Simulation summary

With hybrid DFT (HSE06), we obtain for F on O's site next to N on O's site in monoclinic ZrO2 [P21/c] (charge -1, spin 1/2, on the O site with 4 Zr at a mean 2.21 Å and the O site with 3 Zr at a mean 2.09 Å, about C1 symmetry, nucleus: Zr with 7 O at 2.05 to 2.30 Å, 3.3 Å from the atom with the most spin) (remark: hardly checked against measurements for such a metal; much of the isotropic part may be the PAW potential's error; the isotropic part is numerically unsure by about 3 MHz; the orbital term is left out, and may be large; the isotropic part lacks core polarization) a principal ⁹¹Zr hyperfine value (smallest in size) of 9.48 MHz, a principal ⁹¹Zr hyperfine value (middle in size) of 13.6 MHz and a principal ⁹¹Zr hyperfine value (largest in size) of 16.5 MHz.